First-principles data

With r2SCAN meta-GGA, we obtain for post-perovskite PtCaO<sub>3</sub> a shear modulus (Hill average) of 80.11 GPa, a Young's modulus (Hill average) of 207.7 GPa, a Poisson's ratio (Hill average) of 0.296, a longitudinal speed of sound in a polycrystal of 5.822 km/s, a transverse speed of sound in a polycrystal of 3.132 km/s and an elastic Debye temperature of 461.0 K. With r2SCAN meta-GGA, we obtain for Pd2CuSn4 in R-3m (+3.6% shear strain between [0001] and [1-100]) a density of states within about 0.2 eV of the Fermi level of 0.352 states/eV per atom, an energy relative to the unstrained cell of 3.129 meV/atom and a shear stress of 1.359 GPa. Calculations on VW3 in Immm (on the lattice of TaW3) with DFT (PBEsol) yield a phonon-limited resistivity at 300 K of 5.4 μΩ cm. Calculations on LaScO<sub>3</sub> in C2/c with r2SCAN meta-GGA yield a hole mass (harmonic mean over directions) of 0.874 m_e, a shear modulus (Hill average) of 80.74 GPa, a Young's modulus (Hill average) of 207.0 GPa, a highest zone-centre vibration of the computed cell of 694.0 cm⁻¹, a Poisson's ratio (Hill average) of 0.282 and a longitudinal speed of sound in a polycrystal of 6.781 km/s. With HSE06 hybrid DFT, we obtain for ZnCd<sub>3</sub>Se<sub>3</sub>Te in Cm (pressure: 1.5 GPa) a lowest optical phonon at the zone centre (negative if imaginary) of 29.85 cm⁻¹. With r2SCAN meta-GGA, we obtain for SnSi7 in P3m1 (+2.4% biaxial strain in the (0001) plane) a volume of 22.7 Å³/atom. Calculations on W<sub>3</sub>Ti<sub>3</sub>Si<sub>4</sub> in Amm2 with DFT (PBEsol) yield a lowest optical phonon at the zone centre (negative if imaginary) of 99.49 cm⁻¹, an electron-phonon coupling constant λ of 0.691 and an electrons' mean free path at 300 K of 2.766 nm. Calculations on Ba2HfPtO6 in Fm-3m with DFT-LDA yield a volume of 13.0 Å³/atom. With MS2, we obtain for ZrSi in Fm-3m an energy of formation of -0.63 eV/atom. In experiments on ZrSi (B27, Pnma), the formation enthalpy is -35.3 kcal/mol (298 K). With PET-OMat-S (machine-learned potential), we obtain for PtZrGe in F-43m an energy of formation of -1.01 eV/atom. Calculations on Al<sub>3</sub>RhS<sub>6</sub> in R-3 with r2SCAN meta-GGA yield a lattice constant a of 6.007 Å, a lattice constant c of 16.82 Å, a density of 3.565 g/cm³, a mean distance to the nearest neighbour of 2.382 Å, a shortest distance from S to its first shell of neighbours of 2.377 Å and a longest distance from S to its first shell of neighbours of 2.445 Å. Calculations on InGe2Te3 in P-3m1 with DFT (PBEsol) yield a resistivity times mean free path, ρλ (in the basal plane) of 21.69 10⁻¹⁶ Ω m², a resistivity times mean free path, ρλ (along c) of 17.88 10⁻¹⁶ Ω m², a Poisson's ratio (Hill average) of 0.287, a longitudinal speed of sound in a polycrystal of 3.659 km/s, a transverse speed of sound in a polycrystal of 2.000 km/s and an elastic Debye temperature of 222.0 K. Calculations on ordered W<sub>0.5</sub>Mo<sub>0.5</sub>Ge<sub>2</sub> in C2/m with r2SCAN+SOC yield a density of states within about 0.2 eV of the Fermi level of 0.185 states/eV per atom. Calculations on delafossite CuYO<sub>2</sub> in R-3m (ε<sub>biax</sub> = -2% in the (11-20) plane) with MACE-MPA-0 (machine-learned potential) yield an energy relative to the unstrained cell of 9.232 meV/atom and a mean in-plane stress, positive in tension of -4.677 GPa. Calculations on zinc-blende GaN in F-43m with revPBE0 yield a calculated band gap of 3.73 eV. In experiments on it, the band gap is 3.3 eV (cubic). With r2SCAN+D3(BJ), we obtain for Sr3AsBr3 in Pm-3m a calculated smallest direct gap of 1.838 eV. With HSE06 hybrid DFT, we obtain for Ru<sub>3</sub>Zr<sub>2</sub>Hf in P4/mmm (remark: doubtful: it includes the strain energy of another functional's geometry) an energy of formation of -0.93 eV/atom. Calculations on 2H-WTe2 in P63/mmc (+1.6% biaxial strain in the (0001) plane) with DFT-LDA (remark: without LO-TO splitting) yield a top optical phonon of 243 cm-1. With MEAM (force field), we obtain for Mn<sub>4</sub>Fe in I4/m (pressure: 4 GPa) a highest zone-centre vibration of the computed cell of 217.9 cm⁻¹. Calculations on AlWNbTi in P4mm with BEEF-vdW yield a volume of 16.6 Å³/atom. With r2SCAN meta-GGA, we obtain for VNb<sub>3</sub>C<sub>2</sub>N<sub>2</sub> in Pmm2 a lattice constant a of 3.095 Å, a lattice constant b of 4.358 Å, a lattice constant c of 6.271 Å, a density of 7.494 g/cm³ and a mean distance to the nearest neighbour of 2.129 Å. With PBEsol+D3(BJ), we obtain for Al<sub>2</sub>Cd<sub>2</sub>Se<sub>5</sub> in P-3m1 a hole mass (harmonic mean over directions) of 0.625 m_e, a shear modulus (Hill average) of 19.70 GPa, a Young's modulus (Hill average) of 52.22 GPa, an elastic constant C11 of 88.73 GPa and an elastic constant C12 of 44.49 GPa. With DFT (PBEsol), we obtain for Ag<sub>2</sub>Ti<sub>3</sub>In in P4/mmm a density of states within about 0.4 eV of the Fermi level of 1.151 states/eV per atom, a spin polarisation near the Fermi level of 0.02 %, a highest zone-centre vibration of the computed cell of 260.2 cm⁻¹ and a largest spin moment on one atom of 0.705 μB. With DFT-LDA, we obtain for SnAl<sub>2</sub>ZnN<sub>4</sub> in I-4 a mean electron mass of 0.22 m_e. Calculations on ordered K<sub>0.5</sub>Rb<sub>0.5</sub>F<sub>2</sub> in Cmmm with DFT (PBEsol) yield a volume of 17.5 Å³/atom. With GLLB-SC, we obtain for Y<sub>2</sub>O<sub>2</sub>Se in P-3m1 (ε<sub>biax</sub> = +3.6% in the (0001) plane) a calculated band gap of 4.63 eV. Calculations on In<sub>2</sub>Ir<sub>3</sub>CoZr<sub>2</sub> in C222 (ε<sub>biax</sub> = +3% in the (010) plane, all other strains zero) with DFT (PBEsol) yield a lowest optical phonon at the zone centre (negative if imaginary) of 31.85 cm⁻¹. Calculations on Zr<sub>2</sub>TiHfN in Pmmm with optB86b-vdW yield a density of states within about 0.4 eV of the Fermi level of 0.962 states/eV per atom. Calculations on NbKS<sub>2</sub> in P-6m2 with r2SCAN meta-GGA (remark: without LO-TO splitting) yield a top optical phonon of 404 cm-1. With DFT (PBEsol), we obtain for Zn<sub>5</sub>HgTe<sub>6</sub> in C222 (remark: doubtful) a mean electronic relative permittivity of 10.03, a mean lattice thermal conductivity at 300 K of 4.093 W/(m K), a mean lattice thermal conductivity at 300 K with a single isotope of each element of 4.153 W/(m K) and a long-wavelength refractive index (mean over directions) of 3.166. With HSE12s, we obtain for AlIn<sub>2</sub>NSb<sub>2</sub> in P3m1 a volume of 25.6 Å³/atom. Calculations on CdCuAgSiS<sub>4</sub> in I-4 with AK13 yield a mean electron mass of 0.34 m_e.